Computed values

Crystal; Case; Theory; Remark; Result
gaseous NbH2(NH2)Cp2; -; ωB97X-D3(BJ); -; dipole moment 1.95 D
F2 adsorbed on bare Cu(100); coverage 0.99 per nm², reacted: split into 2 × F (on Cu), 1 F-F bond opened; r2SCAN+rVV10; -; shortest bond from adsorbate F to surface Cu 1.93 Å
the gas-phase reaction Cr(CO)5(PH3) → Cr(CO)4(PH3) + CO; -; a collision-limit estimate on ωB97M-V//PBE0-D3(BJ); not checked against measurements; "log10 of an upper bound on the high-pressure rate constant in s⁻¹ (200 °C) 0.5; log10 of an upper bound on the high-pressure rate constant in s⁻¹ (300 °C) 3.6; log10 of an upper bound on the high-pressure rate constant in s⁻¹ (400 °C) 5.8"
amorphous In-Ga-Zn oxide (In:Ga:Zn = 1:3:6); "Zn atom (neighbours O at 1.96, 1.98, 1.98 and 2.09 Å; nearest metal Zn at 2.71 Å; 2.54 Å from the defect) at an O vacancy (charge +2; the missing O was bonded to 2 Ga and 2 Zn; nearest metals Zn at 2.1 Å, Ga at 2.5 Å, Zn at 2.5 Å, Ga at 3.3 Å and Ga at 3.3 Å)"; LAK on r2SCAN geometries; "such values missed their lab check; a learned potential made the glass; includes a lasting rearrangement of the glass"; "quadrupole coupling C_Q of ⁶⁷Zn 14.4 MHz; field-gradient asymmetry η 0.53"